compound, symmetry, case, theory, remark, result, experimental value
WTi3, "Cmmm, No. 65", -, rev-vdW-DF2, -, average DOS within approximately ±0.2 eV of the Fermi level 1.881 states/eV per atom; Fermi velocity averaged over the Fermi surface 2.342 10⁵ m/s, -
Co3PtN, "Pm-3m, No. 221", (001) plane strained biaxially by -2%, DFT (PBEsol), -, average DOS within approximately ±0.2 eV of the Fermi level 1.039 states/eV per atom; spin polarization near the Fermi level -57.34 %; max. atomic spin moment ms 1.500 Bohr magnetons; ΔE vs. the undeformed cell 14.07 meV per atom; average in-plane stress (tensile positive) -11.05 GPa, -
L12 FePd3, Pm-3m, -, DFT (r2SCAN), -, average DOS within approximately ±0.2 eV of the Fermi level 0.567 states/eV per atom; Fermi velocity averaged over the Fermi surface 4.060 10⁵ m/s; spin polarization near the Fermi level -44.71 %; max. atomic spin moment ms 3.578 Bohr magnetons, "ordered moment 2.72 μB (Cu3Au type, for Fe, ordered state)"
TiTaPtAl5, "P4/mmm, No. 123", -, HLE17, -, average DOS within approximately ±0.2 eV of the Fermi level 0.930 states/eV per atom, -
SrLa2Ag, "P4mm, No. 99", -, SG4, -, average DOS within approximately ±0.2 eV of the Fermi level 1.173 states/eV per atom, -
Pt2Cu5Ni, "I4/mmm, No. 139", -, HSEsol, "doubtful: the average over energy may be far from the value at the Fermi level itself, and can even change the other way", average DOS within approximately ±0.2 eV of the Fermi level 0.348 states/eV per atom, -
MoWAl4, "Cmmm, No. 65", -, optB86b-vdW, -, average DOS within approximately ±0.2 eV of the Fermi level 0.858 states/eV per atom, -
NbVB8, C2/m, at 12 GPa, DFT (LDA), -, average DOS within approximately ±0.2 eV of the Fermi level 0.303 states/eV per atom, -
Y3Pt2Zn, "P4/mmm, No. 123", -, PBEsol+SOC, -, average DOS within approximately ±0.2 eV of the Fermi level 0.580 states/eV per atom, -
HfCu2Zn, "P4/mmm, No. 123", -, HSEsol+SOC, -, average DOS within approximately ±0.2 eV of the Fermi level 0.625 states/eV per atom, -
Ni3Sb, "Pm-3m, No. 221", -, r2SCAN+SOC, -, average DOS within approximately ±0.2 eV of the Fermi level 0.855 states/eV per atom, -
CsCl-type TlY, Pm-3m, -, DFT (PBEsol), -, average DOS within approximately ±0.2 eV of the Fermi level 0.713 states/eV per atom; Fermi velocity averaged over the Fermi surface 3.746 10⁵ m/s; Hill shear modulus 19.72 GPa; Young's modulus (Voigt–Reuss–Hill average) 53.44 GPa; C11 71.47 GPa; C12 56.17 GPa, -
HfZrMoRh, "P4mm, No. 99", -, hybrid DFT (HSE06), -, average DOS within approximately ±0.2 eV of the Fermi level 0.618 states/eV per atom; Fermi velocity averaged over the Fermi surface 4.293 10⁵ m/s, -
LaAu2B2C, "I4/mmm, No. 139", -, DFT (PBEsol), -, average DOS within approximately ±0.2 eV of the Fermi level 0.288 states/eV per atom; Hill shear modulus 65.50 GPa; Young's modulus (Voigt–Reuss–Hill average) 173.4 GPa; C11 229.0 GPa; C12 144.7 GPa; C13 111.0 GPa, -
TaTiW, Imma, -, hybrid DFT (HSE06), -, average DOS within approximately ±0.2 eV of the Fermi level 0.779 states/eV per atom, -
epsilon-Cu3Sn, "Pmmn, No. 59", +1.6% biaxial (001) strain at constant perpendicular cell length, r2SCAN-L, -, average DOS within approximately ±0.2 eV of the Fermi level 0.270 states/eV per atom, -